First-principles data

[r²SCAN+rVV10] lithium indium telluride (LiInTe2) [Pna21]: ⟨q_Bader⟩(Li) = 0.87 e, ⟨q_Bader⟩(In) = 0.86 e, ⟨q_Bader⟩(Te) = -0.87 e
[r²SCAN] yttrium copper silicide (Y2Cu3Si) [Fmmm]: DOS(EF) = 0.65 per eV per atom
[r²SCAN] V2Fe3Ru3 intermetallic [R3m], ruthenium-99 Mössbauer spectra: mean IS (vs. metallic Ru) = -0.02 mm/s
[r²SCAN] Sc4TaCo5 intermetallic [P4/mmm] (remark: metallic, and in good metals electrons carry most of the heat): ratio of bulk modulus to shear modulus = 1.65, longitudinal wave speed cL = 5.47 km/s, transverse sound velocity = 3.17 km/s, average sound speed v_avg = 3.52 km/s, Debye characteristic temperature = 421 K, theoretical minimum κL = 1.1 W/m-K
[r²SCAN] CaSc2Se4 [Cmcm]: mean atoms-in-molecules (AIM) basin volume for Ca = 14.1 Å3, mean atoms-in-molecules (AIM) basin volume for Sc = 10.8 Å3, mean atoms-in-molecules (AIM) basin volume for Se = 32.7 Å3
[r²SCAN+rVV10] C8H12FeKN8 [C2/c]: saturation magnetization = 0.035 T
[r²SCAN] Sc2Zn5Ga intermetallic [Cmcm]: unscreened Drude plasma frequency ħω_p = 3.60 eV, smallest principal Drude plasma energy ħω_p = 3.21 eV, lowest plasmon energy = 13.41 eV, quasi-static Q_LSPR (−ε1/ε2) at 633 nm = 0.45, solar absorptivity of the opaque material = 39 %, VLT (10 nm film) = 33 %
[r²SCAN+U] potassium cerium cobalt oxide (K2Ce2CoO6) [C2/m]: net magnetization = 0.27 Bohr magnetons per atom
[r²SCAN] K2RhCl2F4 [I4/mmm]: effective mass of electrons = 20.00 m_0
[r²SCAN] Fe3NiRh2 [Cmmm]: distance between the nearest iron and nickel atoms = 2.48 Å, distance between the nearest iron and rhodium atoms = 2.55 Å
[r²SCAN+U] KMnPuBr6 [P-31c]: Mn-projected spin moment magnitude from a calculation with spin-orbit coupling = 4.58 μB, Pu-projected spin moment magnitude from a calculation with spin-orbit coupling = 4.65 μB
[r²SCAN] Hf2NiPt [Amm2]: zz component of the Ni electric-field-gradient tensor in its principal axis system = 4.54 ×10²¹ V/m², η of the EFG at Ni = 0.78, size of the Ni NMR quadrupolar coupling CQ = 17.8 MHz, highest nuclear quadrupole resonance frequency of nickel = 9.75 MHz
[r²SCAN] Ba3Hf2O7 [I4/mmm]: distance between the nearest hafnium and oxygen atoms = 2.08 Å, distance between the nearest barium and oxygen atoms = 2.66 Å
[r²SCAN+U] Fr2NaVF6 [C2/m]: energy above the ground-state hull = 0.0 meV atom⁻¹, density = 5.86 g cm⁻³, E_form (SOC) = -3.141 eV/atom
[r²SCAN] Mg2Ni5GeB2 [P4/mbm]: absorption cross section per unit volume of a small sphere in water from 400 to 700 nm = 21 μm²/μm³, absorption cross section per unit volume of a small sphere in water from 700 to 1350 nm = 6.2 μm²/μm³
[r²SCAN+U] axinite (Ca2FeAl2HSi4BO16): Si 3p electron count per atom (filled states) = 0.9, occupied Si 3p band center relative to the valence band maximum = -6.20 eV, B 2p electron count per atom (filled states) = 1.0, occupied B 2p band center relative to the valence band maximum = -7.52 eV, O 2p electron count per atom (filled states) = 5.2, occupied O 2p band center relative to the valence band maximum = -4.56 eV